Computed values

Q: What does r2SCAN+rVV10 give for a Si dangling bond (backed by three Si, a centre of the Pb family) near the interface of SiO2 on Si(110) (0.9 Å into the Si from interface 1, total charge 0, reaction: Si• + HCl → Si-Cl + H) (remark: one path at one site in one model; the released atom ends up bonded, not free; not checked against measurements)?
A: The formation energy of the initial state from the neutral dangling bond and gas-phase HCl is 0.58 eV, the energy of the transition state with respect to the neutral dangling bond plus free HCl is 0.75 eV, the EFS − E(DB⁰) − E(HCl, gas) is -0.42 eV and the ΔE(∞), reactants and products each at infinite separation is 0.50 eV.

Task: estimate the RPBE result for a Si dangling bond back-bonded to three O atoms near the interface of SiO2 on Si0.75Ge0.25(001) strained to Si (3.6 Å into the amorphous SiO2 from interface 2, total charge 0, reaction: Si• + HCl → Si-Cl + H) (remark: one path at one site in one model; the released atom ends up bonded, not free; an end point may not be fully relaxed; the path dips below its start; not checked against measurements).
Answer: formation energy of the initial state from the neutral dangling bond and gas-phase HCl 0.16 eV